Calculated properties

SiCl$_{4}$ on non-crystalline Si$_{3}$N$_{4}$ with surface densities of 4.3 NH$_{2}$ and 4.3 NH per nm², molecularly adsorbed at 0.86 per nm²
functional: r2SCAN+rVV10
remark: one small patch, and a learned potential made the glass; the surface is metastable, as it has a lower form; a bond of the surface opens
shortest bond from adsorbate Si to surface N: 1.72 Å
shortest hydrogen bond (N-H···Cl, from the surface's H to the acceptor): 2.38 Å
largest change in Si-Cl bond length on adsorption: 0.350 Å

SiCl2 adsorbed on TiN(111), with a full layer of NH in the places of the next N, coverage 1.08 per nm², intact
functional: rev-vdW-DF2
remark: an idealized termination
shortest bond from adsorbate Si to surface N: 1.77 Å